First-principles data

r2SCAN+rVV10 gives the reaction tBuCOOH → C5H10O2(CH3)* (in which the surface's Si-C bond parts, with what it took from the surface in brackets; tBuCOOH = pivalic acid) on methyl-functionalized amorphous SiO2 (model of SiOCH) with 2.8 Si-CH3/nm² and 1.4 OH/nm² (1.45 nm² supercell) (remark: one patch of a glass that a learned potential made; the slab may have a lower form) an interatomic distance across the newly formed O–Si bond in the relaxed product of 1.61 Å and a length of the new C-C bond in the product of 1.51 Å.